- borophosphosilicate glass with three B and two P to 14 Si (modelled as Si28B6P4O75), reaction P=O + H2 → P(H)-OH of one molecule with one P=O bond, at one 1.45 Å bond picked for a low product, with the attacked P bonded to 4 O, and the double bond's O to 1 P: rev-vdW-DF2 on r²SCAN+rVV10 geometries (remark: not checked against measurements; the glass is a bond-switching model) energy of the molecule beside the bond before it reacts (relative to the free gas and the empty glass) 0.41 eV
- the reactant complex of the gas-phase protolysis Pt(CH3)(cod)F + HF → Pt(cod)F2 + CH4, singlet; cod: 1,5-cyclooctadiene: ωB97M-V//ωB97X-D3(BJ) (remark: not checked against measurements) enthalpy at 298 K relative to the separated reactants -63.2 kJ/mol
- sapphire (Al₂O₃), (Y_Al + Ca_Al) complex, charge -1: r2SCAN (remark: such values missed their lab check, which had only other elements) initial-state Al 2p binding-energy shift from the perfect crystal (one atom 2.3 Å from the defect's centre) -0.58 eV, initial-state Al 2p binding-energy shift from the perfect crystal (one atom 2.5 Å from the defect's centre) -0.62 eV, initial-state Al 2p binding-energy shift from the perfect crystal (one atom 4.1 Å from the defect's centre) -0.55 eV
- fluorinated wurtzite ZnO(10-10), with 11.9 F per nm², ligand transfer F* + CH3OH → OCH3* + HF, which hands OCH3 to a top Zn atom (originally bonded to 4 F and 1 O), 1.34 nm² cell: rev-vdW-DF2//r²SCAN+rVV10 (remark: not checked against measurements; the surface is metastable, as it has a lower form) adsorption energy before reaction (negative if bound) -0.76 eV, reaction energy (from the separated reactants to the separated products) -0.09 eV, reaction energy (from the separated reactants to the adsorbed products, before desorption) -0.38 eV, desorption energy of the gaseous product 0.29 eV
- gaseous FeCl2(CO)4, name: tetracarbonyldichloroiron: binary-encounter-Bethe (BEB) theory on G0W0 levels//ωB97X-D3(BJ) (remark: not checked against measurements) electron-impact ionization rate coefficient (Maxwellian electrons, kT = 2 eV) 4.9e-16 m³/s, electron-impact ionization rate coefficient (Maxwellian electrons, kT = 3 eV) 3.9e-15 m³/s, electron-impact ionization rate coefficient (Maxwellian electrons, kT = 5 eV) 2.5e-14 m³/s, electron-impact ionization rate coefficient (Maxwellian electrons, kT = 10 eV) 1.4e-13 m³/s
- Si-N bond-breaking reaction in wet etching of silicon nitride (modeled as a SiH(OH)₂-NHSiH₃ cluster) by aqueous HF₂⁻ with NH₄⁺, 3 further explicit waters, etchant at 1 mol/L, its parts already together, associative path: ωB97M-V/SMD//B3LYP-D4 (remark: this method missed its lab check) Gibbs energy of the reactant complex relative to the separated reactants (25 °C) 11.1 kJ/mol, Gibbs energy of the first transition state relative to the separated reactants (Si-F forms, 25 °C) 37.9 kJ/mol, Gibbs energy of the first intermediate relative to the separated reactants (adduct, 25 °C) 31.0 kJ/mol, Gibbs energy of the second transition state relative to the separated reactants (H transfer, 25 °C) 48.5 kJ/mol, Gibbs energy of the second intermediate relative to the separated reactants (adduct, 25 °C) -0.2 kJ/mol, Gibbs energy of the third transition state relative to the separated reactants (Si-N breaks, 25 °C) 6.6 kJ/mol
- Si at the Σ9 (221)[11̄0] symmetric tilt grain boundary in bcc W, substituting for W, 1.11 solute atoms per nm²: r²SCAN + Landauer transport (remark: this method missed its lab check on pure metals' clean boundaries; may not be converged) specific resistance added to the clean boundary's 0.14 fΩ m², specific resistance 1.98 fΩ m², mean electron reflection probability 62.2 %, Landauer conductance per area 0.3145 ×10¹⁵ S/m²
- aqueous oxidation of the Si-H bond of SiH(CH3)2-H (a cluster model of hydrogen-rich SiC or SiCO) by peracetic acid, 3 further explicit waters, etchant at 1 mol/L, one-step oxidation: ωB97M-V/SMD//B3LYP-D4 (remark: this method missed its lab check) Gibbs energy of the reactant complex relative to the separated reactants (25 °C) 22.3 kJ/mol, Gibbs energy of the product complex relative to the separated reactants (25 °C) -414.3 kJ/mol
- amorphous Ga-Zn oxide (Ga:Zn = 2:1), O atom (bonded to 3 Ga at 1.83 to 1.96 Å), defect-free, quenched sample 7: r²SCAN with semicore states (remark: such values missed their lab check; a learned potential made the glass) quadrupole coupling C_Q of ¹⁷O 3.94 MHz
- uncovered (111) face of aluminum, N atom (in H3N2; bonded to H and N, and to 2 Al of the surface) of the adsorbed product of the step N2H4 → NHNH2* + H* (N2H4 dissociates at a bond to H), coverage 0.91 per nm²: r²SCAN ΔSCF on r²SCAN+rVV10 geometries (remark: not checked against measurements; the product may have lower forms) core-level N 1s binding-energy shift (relative to N bonded to 2 H and N in gaseous N2H4, after adding the adsorbate-free surface's work function) -1.94 eV, initial-state part of the N 1s shift (relative to N bonded to 2 H and N in gaseous N2H4, after adding the adsorbate-free surface's work function) 2.04 eV, final-state (screening) part of the N 1s shift (relative to N bonded to 2 H and N in gaseous N2H4, after adding the adsorbate-free surface's work function) -3.98 eV
- wurtzite AlN (P63mc), Be on Al's site next to Hf on Al's site, in its lowest form at each charge: DD-r²SCAN (remark: not checked against measurements) lowest principal value of the elastic dipole (positive if it expands the crystal) (charge +1, Fermi level at the valence band top) 5.5 eV, middle principal value of the elastic dipole (positive if it expands the crystal) (charge +1, Fermi level at the valence band top) 6.0 eV, highest principal value of the elastic dipole (positive if it expands the crystal) (charge +1, Fermi level at the valence band top) 13.6 eV
- gas-phase ligand-exchange intermediate (reactants RuHCl(CO)₃ + AlH₃, products RuH₂(CO)₃ + AlH₂Cl), singlet, with both the old and the new bonds: r²SCAN-D4//ωB97X-D3(BJ) (remark: not checked against measurements) enthalpy at 298 K relative to the separated reactants -223.2 kJ/mol
- single Sn adatom on β-Si3N4(10-10) with 4.5 NH2 and 4.5 NH per nm², unreacted with the surface: HSE06+D3(BJ)//r²SCAN+rVV10 (remark: the same calculation in r2SCAN+rVV10 missed its lab check; may include a change of the surface itself) binding energy against the free atom (positive if bound) 1.53 eV
- reaction Sc(cyclo[CCHCHCHCH])* → Sc* + cyclo[CCHCHCHCH]* on Sc/Si-terminated ScSi(010) (axes c < a < b): harmonic transition-state theory on RPBE//rev-vdW-DF2 (remark: the saddle has no imaginary mode on a rigid slab; DFT didn't follow the whole path) log10 of the forward rate constant in s⁻¹ (200 °C) -6.2, log10 of the forward rate constant in s⁻¹ (300 °C) -2.9, log10 of the forward rate constant in s⁻¹ (400 °C) -0.6, log10 of the backward rate constant in s⁻¹ (300 °C, per site at unit coverages) 8.4
- regular As–As bond carrying 2 additional F atoms, near the Al₂O₃/As-terminated GaAs(001) interface, 1.0 Å into the GaAs from interface 1, the upper As-terminated (001) face of GaAs against Al2O3: r2SCAN (remark: one site in one model; the passivant doesn't stay bonded at the defect; the defect moves or rebonds away from this site; not checked against measurements) passivation reaction energy (negative if exothermic) exchanging atoms with F2 molecules (Fermi level at mid-gap of GaAs) -9.93 eV, passivation reaction energy (negative if exothermic) from 2 HF, releasing H2 (Fermi level at mid-gap of GaAs) -4.29 eV
- HfB2 (P6/mmm), F migration by the interstitial mechanism, in the fastest direction, within the (001) plane: RPBE + harmonic transition-state theory on rescaled r²SCAN geometries and vibrations (remark: not checked against measurements; most of the impurity would be trapped at vacancies, so a measured diffusivity would be lower) log10 of the diffusivity in m²/s (100 °C) -23.4, log10 of the diffusivity in m²/s (400 °C) -15.6, log10 of the diffusivity in m²/s (800 °C) -12.0, activation energy of diffusion (Arrhenius slope at 400 °C) 1.30 eV, log10 of the diffusion prefactor D0 in m²/s (400 °C) -5.9
- wurtzite ZnO co-doped with Na (25% of cation sites) and Al (25% of cation sites), stress-free, one quasi-random Zn24Na12Al12O48 cell: r²SCAN+rVV10 effective coordination number of O 3.0, mean bond length of O 1.892 Å
- short-circuited Ru(0001)/Pca2_1-ZrO₂(111)/Ru(0001) heterostructure, 6 cation planes thick, hcp Ru strained to fit the film, abrupt single-domain model, polarization counted from cubic fluorite, with 1 O removed for each outermost cation at its top interface, polarized toward the top interface: LDA on r²SCAN+rVV10 geometries (remark: not checked against measurements) shift of the top interface's electron barrier from the stoichiometric interface's -0.57 eV
- a single Mn adatom on graphene under 1.5% of biaxial tension: rev-vdW-DF2 (remark: the same calculation in r2SCAN+rVV10 missed its lab check on metal adatoms) adsorption energy from the free atom (negative if bound) -0.296 eV
- Nb4N3 (I4/mmm), Os on Nb's site, the lowest of the inequivalent sites, rich limits set by the pure elements or spontaneous vacancies, ignoring other compounds: PBEsol on r²SCAN geometries (remark: not checked against measurements) solution energy (Nb-rich, Os from bulk Os) 2.91 eV, solution energy (N-rich, Os from bulk Os) 0.87 eV
- SiH3SiH2 adsorbed on Ru/Si-terminated CsCl-type RuSi(110) precovered with 16.5 Ru per nm², 0.97 nm² cell: RPBE//rev-vdW-DF2 (remark: the same calculation in rev-vdW-DF2 missed its lab check on clean surfaces; the program warned about an electronic state; an adsorbed state may be short-lived; a bond is so stretched that an adsorbate may be little more than its pieces) change in adsorption energy from the clean surface (positive if weaker) -0.13 eV
- zircon-type ZrSiO₄, point defect La_Zr, charge +1, spin 1, about C1 symmetry, nucleus: O with 1 Si at 1.66 Å and 2 Zr at 2.20 to 2.30 Å, 2.26 Å from the atom with the most spin: r²SCAN on HSE06 geometries (remark: the defect's images may have set the spin's place; the sign means little, as η is near 1) quadrupole coupling eQVzz/h of ¹⁷O 3.82 MHz
- near-interfacial V_O defect with one N atom added, a-HfO₂ on a-In₂O₃, 1.3 Å into the amorphous In2O3 from interface 1: HSE06 (remark: one site in one model; shallow levels aren't counted; the passivant doesn't stay bonded at the defect; the defect moves or rebonds away from this site; includes a wider rearrangement of the stack; a more oxidized form may be more stable) stable charge with the Fermi level at the VBM of amorphous In2O3 5 e, stable charge with the Fermi level at the CBM of amorphous In2O3 4 e
- the aqueous oxidation of the Si-Ge bond of Si(GeH3)(OH)2-GeH3 (a cluster model of SiGe) by HO2⁻, 1 further explicit water, etchant at 1 mol/L, multistep oxidation: ωB97M-V/SMD//B3LYP-D4 (remark: this method missed its lab check; with so few waters the separated reactants lie too high, so the etchant seems too reactive) electronic energy of the reactant complex relative to the separated reactants -74.0 kJ/mol, electronic energy of the first transition state relative to the separated reactants (Si-O forms) -48.2 kJ/mol, electronic energy of the intermediate relative to the separated reactants (adduct) -80.9 kJ/mol, electronic energy of the second transition state relative to the separated reactants (Ge-O forms, Si-Ge breaks, O-O breaks and H transfer) -58.0 kJ/mol, electronic energy of the product complex relative to the separated reactants -542.9 kJ/mol